oxygen vacancy (V_O) in amorphous indium gallium zinc oxide with In:Ga:Zn = 2:1:2 (Fermi level at the conduction band minimum, against ½O2) was studied in HSE06 (relaxed in HSE06) (remark: a learned potential made the glass; not checked against measurements), where its standard deviation over samples of the lowest formation energy plus long-range migration barrier (charge +2) equals 0.14 eV.

an O vacancy in amorphous Ga-Zn oxide (Ga:Zn = 1:5) (Fermi level at the conduction band minimum, against ½O2) was studied in HISS (remark: a learned potential made the glass; not checked against measurements), where its standard deviation over samples of the lowest formation energy plus long-range migration barrier (charge +2) equals 0.38 eV.